DFT results

TaW$_{2}$ (I4/mmm, tetragonal) by r2SCAN => electrons per atom (filled shells, Ta 5d) 4.0, band centre from the Fermi level (filled shells, Ta 5d) -2.35 eV, electrons per atom (filled shells, W 5d) 5.0, band centre from the Fermi level (filled shells, W 5d) -2.43 eV
Ba$_{2}$Ga$_{3}$In$_{4}$Zn (P$\bar{4}$m2, tetragonal) by r2SCAN => electrons per atom (filled shells, In 5p) 2.3, band centre from the Fermi level (filled shells, In 5p) -2.88 eV, electrons per atom (filled shells, Ga 4s) 1.2, band centre from the Fermi level (filled shells, Ga 4s) -6.32 eV, electrons per atom (filled shells, Ga 4p) 2.4, band centre from the Fermi level (filled shells, Ga 4p) -2.80 eV
NaO$_{6}$P$_{2}$Tl (C2/c, monoclinic) by r2SCAN => electrons per atom (filled shells, O 2p) 5.0, band centre from the valence band top (filled shells, O 2p) -3.40 eV
Ba2ZnGa3Ge4 (P-4m2) by r2SCAN => electrons per atom (filled shells, Ba 5p) 5.9, band centre from the Fermi level (filled shells, Ba 5p) -14.09 eV, electrons per atom (filled shells, Zn 3d) 10, band centre from the Fermi level (filled shells, Zn 3d) -7.68 eV, electrons per atom (filled shells, Ga 4s) 1.2, band centre from the Fermi level (filled shells, Ga 4s) -6.82 eV
BiLa$_{3}$Ru (P6$_{3}$/mmc, hexagonal) by r2SCAN+rVV10 => electrons per atom (filled shells, Bi 6s) 1.7, band centre from the Fermi level (filled shells, Bi 6s) -10.95 eV, electrons per atom (filled shells, Bi 6p) 3.6, band centre from the Fermi level (filled shells, Bi 6p) -2.58 eV
GeSn$_{3}$Te$_{4}$Y$_{8}$ (R$\bar{3}$m, rhombohedral) by r2SCAN+rVV10 => electrons per atom (filled shells, Y 4d) 2.0, band centre from the Fermi level (filled shells, Y 4d) -2.36 eV, electrons per atom (filled shells, Sn 5s) 1.4, band centre from the Fermi level (filled shells, Sn 5s) -7.02 eV, electrons per atom (filled shells, Sn 5p) 3.2, band centre from the Fermi level (filled shells, Sn 5p) -1.36 eV
C$_{15}$H$_{8}$Cl$_{2}$Fe$_{2}$O$_{7}$ (P$\bar{1}$, triclinic) by r2SCAN+rVV10 => electrons per atom (filled shells, O 2p) 4.4, band centre from the valence band top (filled shells, O 2p) -5.76 eV, electrons per atom (filled shells, Cl 3p) 5.0, band centre from the valence band top (filled shells, Cl 3p) -3.31 eV
B$_{2}$CrMg$_{2}$Rh$_{5}$ (P4/mbm, tetragonal) by r2SCAN => electrons per atom (filled shells, Cr 3d) 4.8, band centre from the Fermi level (filled shells, Cr 3d) -2.01 eV, electrons per atom (filled shells, Rh 4d) 8.4, band centre from the Fermi level (filled shells, Rh 4d) -2.92 eV, electrons per atom (filled shells, B 2p) 2.5, band centre from the Fermi level (filled shells, B 2p) -4.67 eV
Au$_{7}$BiSr$_{2}$ (P$\bar{4}$m2, tetragonal) by r2SCAN => electrons per atom (filled shells, Au 5d) 9.8, band centre from the Fermi level (filled shells, Au 5d) -4.37 eV, electrons per atom (filled shells, Bi 6s) 1.9, band centre from the Fermi level (filled shells, Bi 6s) -11.04 eV, electrons per atom (filled shells, Bi 6p) 3.6, band centre from the Fermi level (filled shells, Bi 6p) -3.31 eV
K$_{2}$FeMo$_{2}$O$_{8}$·2H$_{2}$O (P$\bar{1}$, triclinic) by r2SCAN+U => electrons per atom (filled shells, K 3p) 6.0, band centre from the valence band top (filled shells, K 3p) -12.73 eV, electrons per atom (filled shells, Fe 3d) 6.1, band centre from the valence band top (filled shells, Fe 3d) -3.21 eV, electrons per atom (filled shells, Mo 4d) 3.4, band centre from the valence band top (filled shells, Mo 4d) -5.39 eV
CaLaCuTe3 (Cmcm) by r2SCAN+rVV10 => electrons per atom (filled shells, La 5d) 2.0, electrons per atom (filled shells, La 4f) 0.2, band centre from the valence band top (filled shells, La 4f) -1.34 eV, electrons per atom (filled shells, Cu 3d) 9.8, band centre from the valence band top (filled shells, Cu 3d) -2.05 eV, electrons per atom (filled shells, Te 5s) 1.7
Bi$_{2}$MgNa$_{2}$Zn (Ibam, orthorhombic) by r2SCAN+rVV10 => electrons per atom (filled shells, Zn 3d) 10, band centre from the valence band top (filled shells, Zn 3d) -7.48 eV, electrons per atom (filled shells, Bi 6s) 1.8, band centre from the valence band top (filled shells, Bi 6s) -10.88 eV, electrons per atom (filled shells, Bi 6p) 4.7, band centre from the valence band top (filled shells, Bi 6p) -2.19 eV
FePd4Au3 (P4/mmm) by r2SCAN => electrons per atom (filled shells, Fe 3d) 6.4, band centre from the Fermi level (filled shells, Fe 3d) -3.89 eV, electrons per atom (filled shells, Pd 4d) 9.4, band centre from the Fermi level (filled shells, Pd 4d) -2.54 eV, electrons per atom (filled shells, Au 5d) 9.7, band centre from the Fermi level (filled shells, Au 5d) -3.98 eV
TiW (P2$_{1}$/m, monoclinic) by r2SCAN => electrons per atom (filled shells, Ti 3d) 2.9, band centre from the Fermi level (filled shells, Ti 3d) -1.31 eV, electrons per atom (filled shells, W 5d) 5.1, band centre from the Fermi level (filled shells, W 5d) -2.15 eV
Cr$_{3}$MnPd$_{12}$ (P4/mmm, tetragonal) by r2SCAN => electrons per atom (filled shells, Cr 3d) 4.8, band centre from the Fermi level (filled shells, Cr 3d) -1.84 eV, electrons per atom (filled shells, Mn 3d) 5.4, band centre from the Fermi level (filled shells, Mn 3d) -3.22 eV, electrons per atom (filled shells, Pd 4d) 9.3, band centre from the Fermi level (filled shells, Pd 4d) -2.77 eV
SnZr (Pnma, orthorhombic) by r2SCAN => electrons per atom (filled shells, Zr 4d) 3.2, band centre from the Fermi level (filled shells, Zr 4d) -2.04 eV, electrons per atom (filled shells, Sn 5s) 1.3, band centre from the Fermi level (filled shells, Sn 5s) -8.29 eV, electrons per atom (filled shells, Sn 5p) 2.9, band centre from the Fermi level (filled shells, Sn 5p) -3.25 eV
Ag$_{3}$BiCd$_{2}$O$_{6}$ (C2/m, monoclinic) by r2SCAN => electrons per atom (filled shells, Ag 4d) 9.7, band centre from the Fermi level (filled shells, Ag 4d) -2.76 eV, electrons per atom (filled shells, Bi 6s) 1.0, band centre from the Fermi level (filled shells, Bi 6s) -9.64 eV, electrons per atom (filled shells, Bi 6p) 1.1, band centre from the Fermi level (filled shells, Bi 6p) -4.70 eV
Nb$_{2}$PdRu (P4/mmm, tetragonal) by r2SCAN => electrons per atom (filled shells, Nb 4d) 4.1, band centre from the Fermi level (filled shells, Nb 4d) -2.46 eV, electrons per atom (filled shells, Ru 4d) 7.2, band centre from the Fermi level (filled shells, Ru 4d) -2.82 eV, electrons per atom (filled shells, Pd 4d) 9.2, band centre from the Fermi level (filled shells, Pd 4d) -3.65 eV
BO$_{5}$Sr$_{3}$ (I4/mcm, tetragonal) by r2SCAN => electrons per atom (filled shells, B 2p) 0.9, band centre from the Fermi level (filled shells, B 2p) -4.45 eV, electrons per atom (filled shells, O 2p) 5.1, band centre from the Fermi level (filled shells, O 2p) -1.99 eV
N$_{2}$SnU$_{2}$ (I4/mmm, tetragonal) by r2SCAN => electrons per atom (filled shells, U 6d) 2.0, band centre from the Fermi level (filled shells, U 6d) -4.00 eV, electrons per atom (filled shells, U 5f) 2.8, band centre from the Fermi level (filled shells, U 5f) -1.38 eV, electrons per atom (filled shells, Sn 5s) 1.4, band centre from the Fermi level (filled shells, Sn 5s) -7.06 eV
LaMg8Ag4 (I4/mmm) by r2SCAN => electrons per atom (filled shells, La 5d) 3.1, band centre from the Fermi level (filled shells, La 5d) -1.24 eV, electrons per atom (filled shells, La 4f) 0.1, band centre from the Fermi level (filled shells, La 4f) -1.11 eV, electrons per atom (filled shells, Ag 4d) 9.9, band centre from the Fermi level (filled shells, Ag 4d) -5.18 eV
Ge$_{6}$V$_{2}$W (C222, orthorhombic) by r2SCAN => electrons per atom (filled shells, V 3d) 4.1, band centre from the Fermi level (filled shells, V 3d) -1.78 eV, electrons per atom (filled shells, W 5d) 5.3, band centre from the Fermi level (filled shells, W 5d) -2.93 eV, electrons per atom (filled shells, Ge 4s) 1.4, band centre from the Fermi level (filled shells, Ge 4s) -9.03 eV
LaCeH4 (P4/mmm) by r2SCAN => electrons per atom (filled shells, La 5d) 2.0, band centre from the Fermi level (filled shells, La 5d) -2.76 eV, electrons per atom (filled shells, La 4f) 0.1, band centre from the Fermi level (filled shells, La 4f) -2.83 eV, electrons per atom (filled shells, Ce 5d) 2.0, band centre from the Fermi level (filled shells, Ce 5d) -2.83 eV
Bi$_{6}$IrRh (P$\bar{1}$, triclinic) by r2SCAN+rVV10 => electrons per atom (filled shells, Rh 4d) 8.5, band centre from the Fermi level (filled shells, Rh 4d) -2.42 eV, electrons per atom (filled shells, Ir 5d) 8.2, band centre from the Fermi level (filled shells, Ir 5d) -2.63 eV, electrons per atom (filled shells, Bi 6s) 1.8, band centre from the Fermi level (filled shells, Bi 6s) -11.01 eV